Calculated properties

| Compound | Space group | Case | Method | Remark | Result |
|---|---|---|---|---|---|
| LaZrB4 | P6/mmm | - | PBEsol | - | ΔH_f -0.69 eV/atom |
| Zn3Ga2Se6 | R3 | -1% uniaxial strain along [0001] | PET-OMAD-S (machine-learned potential) | - | strain energy per atom 0.648 meV/atom; uniaxial stress (tension positive) -0.904 GPa |
| Sn3Se4Te2 | P-3m1 | on the lattice of Pt3Se4Te2 | rVV10 | - | electronic density of states near the Fermi level (within about 0.2 eV) 0.424 states/eV per atom |
| monoclinic MnRuTe4 | No. 10 | - | LDA | - | net magnetic moment μ 0.48 Bohr magnetons per atom |
| Y2Se3 | R-3c | - | SOGGA | - | mean atomic volume 27.7 A^3/atom |
| tetragonal LaOTe | No. 139 | - | r2SCAN | - | hole effective mass (harmonic mean over directions) 0.550 mₑ |
| CrB-type SiSr | - | - | HSE06 | - | calculated energy band gap 0.00 eV |
| orthorhombic HfN2Sc2 | No. 71 | - | HSE06 | - | lowest q = 0 optical phonon frequency ν_opt (minus sign if imaginary) 160.8 cm^-1 |
| rhombohedral PbSSeSn | No. 160 | +0.8% biaxial strain parallel to (0001) | r2SCAN | - | cell parameter a 4.270 angstrom; lattice parameter c 41.27 angstrom; crystallographic density D_x 6.680 g/cc; mean NN distance 2.982 angstrom; shortest Se nearest-neighbour distance 3.004 angstrom; maximum first-shell Se–neighbour separation r_max 3.067 angstrom |
| rhombohedral N5Sc3Y2 | No. 160 | - | MACE-MPA-0 (machine-learned potential) | - | Hill shear modulus 33.05 GPa; polycrystalline Young's modulus (Hill) 91.09 GPa; single-crystal elastic constant C11 170.2 GPa; single-crystal elastic constant C12 99.61 GPa; single-crystal elastic constant C13 92.42 GPa; single-crystal elastic constant C33 214.2 GPa |
| tetragonal HfRuTi2 | No. 123 | - | HSE06 | - | calculated energy band gap 0.00 eV |
| tetragonal Co2VZn | No. 123 | - | r2SCAN | - | cell parameter a 2.888 angstrom; lattice parameter c 5.499 angstrom; crystallographic density D_x 8.480 g/cc; mean NN distance 2.441 angstrom; shortest Zn nearest-neighbour distance 2.505 angstrom; maximum first-shell Zn–neighbour separation r_max 2.888 angstrom |
| monoclinic Al2INaS3 | No. 8 | (001) plane strained biaxially by -2.25%, remaining dimensions unchanged | PBEsol+D3(BJ) | - | calculated direct band gap 2.412 eV |
| triclinic BeCu2F8Mg | No. 2 | - | r2SCAN | doubtful | electron effective mass 7.61 mₑ |
| ZnSiN2 | P3m1 | at 12 GPa | PBEsol | - | mean atomic volume 9.8 A^3/atom |
| hexagonal BaO3Pd | No. 182 | - | r2SCAN+D3(BJ) | without LO-TO splitting | highest-frequency Γ mode without LO–TO splitting 617 cm^-1 |